Computed values

- product complex of the gas-phase ligand exchange Ni(acac)2 + AlI3 → Ni(acac)I + Al(acac)I2, triplet; acac: acetylacetonate: ωB97X-D3(BJ) Al–O distance (bond formed in the reaction) 1.80 angstrom, Al-O MBO (bond formed on reaction) 0.72
- the gas-phase protolysis AlH(CH3)2 + H2O2 → AlH(CH3)(OOH) + CH4: ωB97X-D3(BJ) new Al–O bond length in the first product 1.79 angstrom, Mayer bond index for the Al-O bond formed in the first product 1.29, charge on Al in the first product from Hirshfeld population analysis 0.52 e, length of the newly formed H–C bond in the second product 1.10 angstrom, MBO(H–C) for the new bond in the second product 1.00
- reactant complex of the gas-phase ligand exchange Ru(acac)2(CO)2 + AlCl3 → Ru(acac)Cl(CO)2 + Al(acac)Cl2, singlet; acac: acetylacetonate: ωB97X-D3(BJ) Al–O distance (bond formed in the reaction) 1.87 angstrom, Al-O MBO (bond formed on reaction) 0.63
- product complex of the gas-phase ligand exchange Cu(acac)2 + Al(CH3)3 → Cu(acac)(CH3) + Al(acac)(CH3)2, doublet; acac: acetylacetonate: ωB97X-D3(BJ) Al–O distance (bond formed in the reaction) 1.90 angstrom, Al-O MBO (bond formed on reaction) 1.04